First-principles data

r²SCAN predicts that Pd replacing Cr in L12 CrPt₃ (Pm3̄m) (12.5% Pd-doped) has a lattice parameter a of 3.899 Å, an average nearest-neighbor distance at the 12-coordinate dopant site of 2.787 Å and a relative change in volume per atom of 0.237 %.
r²SCAN predicts that P replacing Ge (site 3 of 7) in Ge₇C (Pm) (site fraction 1/28) has a lattice parameter a of 6.250 Å, a unit cell dimension b of 3.833 Å, a lattice parameter c of 6.580 Å, an average distance from the dopant atom to the nearest neighboring atom of 1.882 Å and a relative change in volume per atom of -0.501 %.
r²SCAN predicts that ScHfPt4In2 (P-6m2) has a lattice parameter a of 4.468 Å and a lattice parameter c of 8.600 Å.
r²SCAN predicts that V substituting for Hf in LaHf2Pd9 (P4/mmm) (1 in 4) has a lattice parameter a of 4.042 Å, a lattice parameter c of 12.11 Å, an average nearest-neighbor distance at the 12-coordinate dopant site of 2.799 Å and a relative change in volume per atom of -0.975 %.